[MACE-MPA-0 (machine-learned potential)] PtPdSi2 (Cc): lowest optical phonon at the zone centre (negative if imaginary) = 45.10 cm⁻¹
[LDA] TiO2 (P3121): static dielectric constant = 7.8; vs measured: TiO2 (rutile, P42/mnm): static permittivity = 104
[GGA-PBEsol] Ba2ZnH6 (I4/mmm): density = 4.891 g/cm³, mean distance to the nearest neighbour = 2.139 Å, lattice constant a = 4.011 Å, lattice constant c = 14.61 Å, mean distance from the Ba site to its 8 nearest neighbours = 2.709 Å
[WC] Na2TiMoO6 (P4/mmm): volume = 11.5 Å³ per atom
[PET-OMat-S (machine-learned potential)] ordered Hf0.25Zr0.75O2 (Pmm2), biaxially strained by +2% in the (100) plane: energy relative to the unstrained cell = 6.817 meV/atom, mean in-plane stress, positive in tension = 4.434 GPa
[LDA] CsCl-type InRh: density of states within about 0.2 eV of the Fermi level = 0.575 states/eV per atom, mean Fermi velocity = 4.000 10⁵ m/s
[PBE+D3] CaMgCl4 (C2/m), under uniaxial strain of +2% in the [010] direction: energy relative to the unstrained cell = 1.363 meV/atom, uniaxial stress, positive in tension = 0.866 GPa
[SevenNet-0 (machine-learned potential)] ordered Mg0.4Zn0.6O (Imm2): volume = 12.4 Å³ per atom
[MACE-MPA-0 (machine-learned potential)] FeIr2Sn3 (Cmmm) (remark: without LO-TO splitting): highest zone-center phonon = 228 cm⁻¹
[PW91] Sr3Hg (Fm-3m): formation energy = -0.09 eV per atom
[GGA-PBEsol] LaYO3 (P3m1), at 20 GPa: static dielectric constant = 15.9; vs measured: LaYO3 (Pnma): static permittivity = 29 (film, La2O3 and Y2O3 combined 1:1)
[GGA-PBEsol] Cs2CdTe2O6 (R-3m): density = 5.532 g/cm³, mean distance to the nearest neighbour = 2.136 Å, lattice constant a = 6.046 Å, lattice constant c = 20.75 Å, mean distance from the Te site to its 3 nearest neighbours = 1.883 Å